shorted capacitor of tetragonal (P4mm) BaTiO₃ (001) on SrO-ended SrRuO₃(001) and under Pd(001), thickness 17 cation planes, TiO₂ ending, SrRuO₃ (cubic perovskite) and Pd (fcc) strained to fit the film, abrupt monodomain, downward polarization | RPBE on r²SCAN+rVV10 geometries (remark: the same calculation in HSE06 missed its lab check; sensitive to spin; a band edge is near the Fermi level in r2SCAN+rVV10, so carriers may spill into the film) | conduction-band offset from the electrode Fermi level (P away from the interface) 0.41 eV | electron SBH at the interface on the head side of the polarization vector 0.03 eV | hole barrier height for polarization directed away from the interface 1.49 eV | hole barrier Φh at the interface with positive bound polarization charge 1.87 eV
amorphous In-Ga oxide (In:Ga = 3:1), O atom (bonded to 3 In and 1 Ga; 2.91 Å from the defect) (the lower in shift of 2 such) at an O vacancy holding one H (charge +1; as H on metal; the missing O was bonded to 4 In; nearest metals In at 2.2 Å, In at 2.4 Å, In at 2.6 Å, In at 2.7 Å and Ga at 2.9 Å) | r2SCAN meta-GGA (remark: not checked against measurements; a learned potential made the glass; without the cell's charged background, about 0.2 eV higher per unit of positive charge; with the core hole its sign may differ) | initial-state contribution to the O 1s binding energy shift from the average over O atoms in the defect-free film 0.28 eV | initial-state oxygen 1s core-electron binding energy minus that of the same atom without the defect 0.17 eV
amorphous InGaZnO_x (In/Ga/Zn molar ratio 1/4/1), Ga atom (bonded to 4 O at 1.81 to 1.91 Å), defect-free, melt-quenched sample 4 | r²SCAN with semicore states (remark: such values missed their lab check; a learned potential made the glass) | NQCC C_Q for Ga-71 -26.8 MHz
Si(100)-(2×1), with one H on each dimer atom, then modified (H replaced by Br: 1.7 per nm²), recoil ejection of SiBr from the surface, kick along the outward normal to the group SiBr as a whole, which has 3 Si-Si bonds to the surface and whose Si lies 2.08 Å below the highest atom, 1.18 nm² cell at 0 K, one trajectory after a recoil of 19.06 eV, the departing fragment being the kicked atoms with any ligands that hung on them, less any that have broken away | r²SCAN molecular dynamics | surface-ward force on the departing fragment at 9.02 fs 3.37 eV/Å | surface-ward force on the departing fragment at 18.4 fs 4.54 eV/Å | surface-ward force on the departing fragment at 28.02 fs 3.91 eV/Å | surface-ward force on the departing fragment at 37.97 fs 2.72 eV/Å | surface-ward force on the departing fragment at 50.03 fs 1.76 eV/Å | surface-ward force on the departing fragment at 60.82 fs 1.80 eV/Å
hydrogen-passivated germanium (111) surface, reaction Si2Cl6(g) + H* → SiCl3* + SiHCl3(g) (exchange with a surface group; the two bonds swap partners) at a surface Ge atom, surface supercell of 1.25 nm² | RPBE//r²SCAN+rVV10 (remark: not checked against measurements) | adsorption energy of the reactant before it reacts (negative values mean binding) 0.21 eV | reaction energy with both reactants and products at infinite separation -0.11 eV | ΔE_rxn from the separated reactants to the adsorbed products, prior to desorption 0.12 eV | energy required to desorb the gaseous product -0.23 eV
In_4/c-TaN(100) (clean surface, distorted cubic substrate), unreacted with the surface | RPBE (remark: the same calculation in r2SCAN+rVV10 missed its lab check; the heaped form may be barely stable, or a saddle; a soft, vacancy-free slab, unlike the real crystal) | relative energy of the upright or heaped isomer with respect to the flat-lying isomer 0.49 eV
Pca2_1 Hf₀.₅Zr₀.₅O₂(001) ferroelectric capacitor with Si-terminated CoSi₂(001) electrodes under short-circuit boundary conditions, 8 cation planes thick, ordered alloy, fluorite-type CoSi2 strained to fit the film, abrupt single-domain model, polarization counted from cubic fluorite, with 1/2 H added for each outermost cation at its top interface, polarized away from the top interface, at the interface that the polarization points away from | r²SCAN+rVV10 (remark: not checked against measurements; the electrode is strained by up to 5.1%) | signed distance from the film's outermost cation plane to its outermost oxygen atom (outward positive) 1.27 angstrom
one-electron reduction of aqueous [TiF₂(H₂O)₄]²⁺ to [TiF₂(H₂O)₄]⁺ | LC-ωPBE-D3(BJ)/SMD//B3LYP-D4 with no outer waters and a literature proton hydration energy (remark: the same calculation in ωB97M-V/SMD missed its lab check; the method's mean absolute error on like measurements is 0.44 V) | standard electrode potential relative to the standard hydrogen electrode (SHE) 1.17 V
amorphous HfO₂ surface at a coverage of 6.7 OH per nm², C atom (in C4H10AlO; bonded to 3 H and C; one of 2 alike) of the adsorbed product of the step O-H* + AlMe2(OiPr) → O-AlMe(OiPr)* + CH4, surface coverage 0.84 nm⁻² | HSE06 ΔSCF on r²SCAN+rVV10 geometries (remark: not checked against measurements; one small patch, and a learned potential made the glass; the product may have lower forms) | chemical shift of the C 1s binding energy against C with 3 H and one C as neighbours in the free AlMe2(OiPr) molecule -0.58 eV
O vacancy near the nitrided SiO₂/4H-SiC interface (polar faces), 0.4 Å into the amorphous SiO2 from interface 1, the Si face, (0001), of 4H-SiC against nitrided SiO2, total charge 0, reaction: Si-Si + NH3 → Si-NH2 + H-Si | HSE06 + transition-state theory with a kT/h prefactor (remark: one path at one site in one model; an end point may not be fully relaxed; may include a change elsewhere in the stack; more than one step, with one saddle converged; not checked against measurements) | common logarithm of the zero-point-corrected back-reaction rate in s⁻¹ at 125 °C -3.2 | common logarithm of the zero-point-corrected back-reaction rate in s⁻¹ at 400 °C 3.6
amorphous In-Zn oxide (In:Zn = 2:1), In atom (bonded to 6 O at 2.12 to 2.40 Å), defect-free, quenched sample 4 | LAK on r²SCAN geometries (remark: such values missed their lab check, which had only other elements; a learned potential made the glass) | indium-115 quadrupolar coupling C_Q -224 MHz
K interstitial in a-W₂C, initially placed in the largest voids and relaxed, averaged over sites | r2SCAN meta-GGA (remark: a learned potential made the glass) | Bader charge of K at its equilibrium site 0.55 e | K Bader volume at the local minimum 13.2 Å³ | μ(K) at the equilibrium site 0 μB | minimum interatomic distance to K at its resting site 2.46 angstrom
reaction Ir(C2H4)2(Cp)* → Ir(cyclo[CCHCHCHCH])(C2H4)2* + H* on Ir(111) precovered with 3.7 NH per nm², A = 1.61 nm² | optB88-vdW//rev-vdW-DF2 (remark: the same calculation in rev-vdW-DF2 missed its lab check on clean surfaces' barriers; the layer has a lower arrangement that the search missed; the layer rearranges into a lower form than its reference; the search may have missed a lower arrangement of the layer; any barrier to entering the layer is left out) | transition-state energy referenced to the vapour-phase reactant -0.63 eV
amorphous InGaZnO_x (In/Ga/Zn molar ratio 2/3/1), Ga atom (neighbours O at 1.91, 1.92 and 2.04 Å; H at 1.53 Å; nearest metal Ga at 3.15 Å; 1.53 Å from the defect) at an O vacancy with one H 2.5 Å away (charge -1; as H on metal; the missing O was bonded to 2 Ga and 1 Zn; the metals nearest to the vacant site are Ga at 1.4 Å, Zn at 1.6 Å, Ga at 2.9 Å, Ga at 3.4 Å and Zn at 3.4 Å) | r²SCAN ΔSCF (remark: not checked against measurements; a learned potential made the glass; metals trap two of the electrons, and in HSE06 such forms are almost never as stable as charge +1; without the cell's charged background, about 0.2 eV higher per unit of positive charge) | core-electron binding energy shift ΔCEBE of Ga 2p from the Ga mean in the defect-free film 0.26 eV
PtAl2 in Fm-3m, free-standing 1.05 nm diameter [110] nanowire, 21 atoms per repeat, as Al14Pt7 | r2SCAN meta-GGA (remark: partly reconstructed from the ideal cut) | average change in bond distances from the unrelaxed bulk cut to the optimized geometry -2.2 % | maximum wire width measured from nucleus to nucleus 8.1 angstrom
hexagonal La₂O₃, Cr at the La position (CrLa), total magnetic moment 0 μB for q = +3 and 1 μB for q = +2 | DD-r²SCAN | mass-weighted atomic displacement between the relaxed +3 and +2 charge states 3.10 amu^½ Å | ΔR_max between charge states +3 and +2 0.24 angstrom
H₃PO₄ attack on a Si(OSiH₃)F₂-OSiH₃ cluster representing SiO₂ with Si–O bond rupture in aqueous medium, associative pathway, 2 additional explicit waters, etchant concentration 1 mol/L | ωB97M-V/SMD//B3LYP-D4 (remark: this method missed its lab check; the change with temperature is unreliable) | largest free energy barrier at 80 °C measured from the reactants or any preceding minimum 69.9 kJ/mol | log10 of the Eyring rate constant per bond (s⁻¹) at 80 °C and 1 M etchant 2.5 | largest free energy barrier at 160 °C measured from the reactants or any preceding minimum 85.3 kJ/mol | log10 of the Eyring rate constant per bond (s⁻¹) at 160 °C and 1 M etchant 2.7
NH₂/OH/NH-terminated a-Si₂N₂O (1.7, 3.4 and 3.4 groups/nm², respectively), etch step (*NH)(*O)SiF2 + HF(g) + HF(g) → (*NH)SiF3 + *OH + HF(g) (HF breaking the Si-O back bond, with a second HF as the proton's relay; once the site has reacted with 1 HF), the Si atom with initial neighbours F 1.58 Å, F 1.60 Å, O 1.62 Å, N 1.68 Å, cleaving its 1.62 Å bond, 1.18 nm² slab cell | r²SCAN+rVV10 (remark: a proton is already shared or passed in the adsorbed state; one patch of a glass that a learned potential made; one site of one small amorphous model; the surface is metastable, as it has a lower form) | ZPVE correction to ΔE_coads of the two molecules in the pre-reaction state 0.21 eV
interstitial H near the interface of SiO2 on relaxed Si0.75Ge0.25(001), 5.8 Å into the amorphous SiO2 from interface 2, bonded to 1 O at charge +1, bonded to 1 Si at charge -1 | HISS (remark: one site in one model; its depth differs with its charge; the same calculation in HSE06 missed its lab check) | (+1/-1) charge transition level above the VBM of Si₀.₇₅Ge₀.₂₅ 0.72 eV
Au at the Σ13 (510) symmetric tilt grain boundary about [001] in bcc Mo, solute on the Mo site 2.2 Å away from the interface plane, boundary area of 0.76 nm² per solute atom | r2SCAN meta-GGA (remark: this method missed its lab check) | E_seg vs. substitutional solute in bulk Mo (E_seg < 0: segregation favored) -0.92 eV
amorphous Ga-Zn oxide (Ga:Zn = 1:2), O atom (bonded to 1 Ga and 2 Zn; 3.73 Å from the defect) at interstitial H (charge -1; as a hydroxyl; nearest metals Zn at 2.4 Å, Zn at 2.4 Å, Zn at 2.4 Å, Zn at 2.7 Å and Ga at 2.9 Å) | HSE06 on r²SCAN geometries (remark: such values missed their lab check; a learned potential made the glass; it may ionize in a larger cell; metals trap two of the electrons, and in HSE06 such forms are almost never as stable as charge +1; includes a lasting rearrangement of the glass) | ¹⁷O QCC (C_Q) -4.64 MHz
clean In₀.₅Ga₀.₅As(110) slab, surface Ga atom (bonded to 3 As, and to S of the adsorbate; 0.6 Å below the adsorbate-free surface's top heavy atom) beside intact adsorbed H2S, surface coverage 0.69 nm⁻² | HSE06 ΔSCF on r²SCAN+rVV10 geometries (remark: its lab check passed, but had no case like this; the alloy is an ordered stand-in) | EB(Ga 2p3/2) − EB(substrate Ga 2p3/2) 0.10 eV
bond cleavage in adsorbed MoO₂Br₂ yielding MoOBr₂* + O* on the Mo/Si termination of tetragonal MoSi₂(110) | harmonic transition-state theory on rev-vdW-DF2 (remark: this method missed its lab check on barriers; it probably has a faster way to split; no saddle, as the path falls straight to the products) | log10 of the forward rate constant in s⁻¹ at 200 °C 10.6 | log10 of the forward rate constant in s⁻¹ at 300 °C 11.0 | log10 of the forward rate constant in s⁻¹ at 400 °C 11.2 | log10 of the backward rate constant in site⁻¹ s⁻¹ at 300 °C and unit coverages 7.9 | base-10 logarithm of the reactive sticking coefficient at 300 °C 0.0
MgZnSe2 in P-4m2, vanadium (V, which isn't a vacancy) on Zn's site, an ordered alloy | r²SCAN+rVV10 with HSE06 band edges (remark: such peaks were too low in GaN; this method missed its lab check on levels) | luminescence band maximum for radiative capture of a hole by the defect with charge 0 1.24 eV